Calculations on a pair made of N on the O site and the O vacancy in MgO (charge +2, spin 1/2, about C2 symmetry, nucleus: Mg with 4 O at 1.96 to 2.09 Å and 1 N at 2.07 Å, 2.07 Å from the atom with the most spin, mean of 2 alike) with HSE06 (remark: the isotropic part lacks core polarization) yield a smallest-magnitude principal value of the ²⁵Mg hyperfine tensor of 3.99 MHz, a ²⁵Mg HFC principal component A$_{ii}$ (middle in magnitude) of 4.61 MHz and a largest-magnitude ²⁵Mg A-tensor eigenvalue of 4.81 MHz.